When monoclinic Cs2GeS3 in No. 12 is calculated with r2SCAN+rVV10, the formation energy is -1.16 eV/atom.
When Ta4S9Br8 in I4mm is calculated with r2SCAN+rVV10, the hole mass (in the ab plane) is 3.2 m_e.
When orthorhombic La3Rh4Si4 in No. 71 is calculated with DFT (r2SCAN), the states at the Fermi level per eV per atom of its element (La 5d) is 0.50, the states at the Fermi level per eV per atom of its element (La 4f) is 0.078, the states at the Fermi level per eV per atom of its element (Rh 4d) is 0.39 and the states at the Fermi level per eV per atom of its element (Si 3p) is 0.39.
When Hg2SnS2Br2 in P21/c is calculated with r2SCAN+rVV10, the calculated least direct gap with spin-orbit coupling is 2.23 eV.
We ran DFT (r2SCAN) on 193Ir Mössbauer spectroscopy of trigonal MgGeIrO6 in No. 163 and found that its isomer shift against Ir metal (Ir) is 0.79 mm/s.
We ran r2SCAN+U on KNiFe(PO4)2 in P21/c and found that its electrons per atom (filled shells, K 3p) is 6.0, its band centre from the valence band top (filled shells, K 3p) is -11.29 eV, its electrons per atom (filled shells, Ni 3d) is 8.2, its band centre from the valence band top (filled shells, Ni 3d) is -2.41 eV, its electrons per atom (filled shells, Fe 3d) is 5.6 and its band centre from the valence band top (filled shells, Fe 3d) is -5.80 eV.
When orthorhombic CuAlF5 in No. 71 is calculated with hybrid DFT (HSE06), the sizes of the largest moments within atomic spheres (Cu) is 0.84 μB.
We ran DFT (r2SCAN) on calciborite (CaB2O4) in Pccn and found that its bulk over shear modulus is 2.04, its longitudinal sound speed is 8.27 km/s, its transverse sound speed is 4.50 km/s, its mean sound speed is 5.02 km/s, its Debye temperature is 686 K and its minimum lattice thermal conductivity is 2.0 W/(m K).
We ran DFT (r2SCAN) on tetragonal UFe2P2 in No. 139 and found that its mean Bader basin volume (U) is 18.9 Å³, its mean Bader basin volume (Fe) is 10.8 Å³ and its mean Bader basin volume (P) is 15.4 Å³.
When monoclinic TlCa2PuBr8 in No. 10 is calculated with r2SCAN+U, the mean Bader charge (Tl) is 0.70 e, the mean Bader charge (Ca) is 1.59 e, the mean Bader charge (Pu) is 1.97 e and the mean Bader charge (Br) is -0.73 e.
When orthorhombic La5NiGa2 in No. 55 is calculated with DFT (r2SCAN), the interband ε2 (3 eV) is 9.8 and the interband ε2 (5 eV) is 5.8.
We ran r2SCAN+rVV10 on Tl2Sr(TeO3)2 in C2/m and found that its electron mass (along b) is 0.32 m_e, its electron mass (along a) is 0.54 m_e and its electron mass (normal to the ab plane) is 1.0 m_e.
We ran r2SCAN+U on triclinic Ba2CuMgMn2F14 in No. 2 and found that its electron effective mass is 21.00 m_e.
We ran r2SCAN+rVV10 on KLiTcCl6 in P-31c and found that its volume is 26.2 Å³/atom.
We ran DFT (r2SCAN) on rhombohedral V6Mo in No. 148 and found that its colour CIELAB (L*) is 80, its colour CIELAB (a*) is -2, its colour CIELAB (b*) is 3 and its colour CIELAB (C*) is 4.
When Y5SnTe4 in I4/m is calculated with r2SCAN+rVV10, the absorption of a small sphere in water (400 to 700 nm) is 17 μm²/μm³ and the absorption of a small sphere in water (700 to 1350 nm) is 18 μm²/μm³.